Simulation summary

With r2SCAN, we obtain for NbMo3 intermetallic (Immm) a net spin moment of 0.0 μB/atom. With r2SCAN, we obtain for the hafnium aluminum carbide Hf3Al4C6 (R-3m) a net spin moment of 0.0 μB/atom. With r2SCAN, we obtain for the barium copper telluride BaCu2Te2 (Pnma) a net spin moment of 0.0 μB/atom. With PBE, we obtain for the tungsten sulfide WS2 (C2/m) a net spin moment of 0.0 μB/atom. With PBE, we obtain for rock-salt LaS (Fm-3m) a net spin moment of 0.0 μB/atom. Calculations on the cesium bismuth bromide Cs3Bi2Br9 (R32) with r2SCAN+rVV10 yield a net spin moment of 0.0 μB/atom. Calculations on the magnesium chloride MgCl2 (P-31m) with r2SCANh yield a net spin moment of 0.0 μB/atom. Calculations on CaSb2O4 (C2/m) with r2SCAN+rVV10 yield a net spin moment of 0.0 μB/atom.